Simulation summary

DFT (PBEsol) gives the band of the bend of OH bonded to Si (mixed with the motion of the slab's own bonds; the 3rd highest in wavenumber of 3 such; one mode per cell) at the reacting site before the step O-H* + SiMe3(OEt) → O-SiMe2(OEt)* + CH4 on OH-terminated amorphous SiO2 (4.1 OH nm⁻²) (1.5 nm² per periodic cell) (remark: not checked against measurements; one small patch, and a learned potential made the glass; less sure, as it couples to atoms that were held; rough, from few k-points) a per-cell infrared absorption intensity summed over x and y in the surface plane of 360 km/mol.